DFT results

With r2SCAN+rVV10, we obtain for Ag2CdSnS4 (Pmn21) a ΔE<sub>f</sub> of -0.4 eV per atom. Measurements on Ag2CdSnS4 (phase not stated) find a formation enthalpy of -383.3 kJ/mol (298 K). Calculations on CuS<sub>2</sub>Y (C2/m) with r2SCAN yield a ΔE<sub>f</sub> of -1.5 eV per atom. With PBE, we obtain for Sr3Mg2Cu2P4 (P-3m1) a ΔE<sub>f</sub> of -0.9 eV per atom. With PBEsol, we obtain for Ni<sub>2</sub>P<sub>2</sub>Sr (I4/mmm) a ΔE<sub>f</sub> of -0.9 eV per atom. With r2SCAN+rVV10, we obtain for GeSe<sub>3</sub>Tl<sub>2</sub> (P-1) a ΔE<sub>f</sub> of -0.4 eV per atom. Calculations on Zn2SeCl2 (P-4m2) with r2SCAN+rVV10 yield a ΔE<sub>f</sub> of -1.2 eV per atom. With r2SCAN, we obtain for BaPdP (P213) a ΔE<sub>f</sub> of -1.1 eV per atom. Calculations on NaPZn (P2<sub>1</sub>3) with r2SCAN+rVV10 yield a ΔE<sub>f</sub> of -0.5 eV per atom.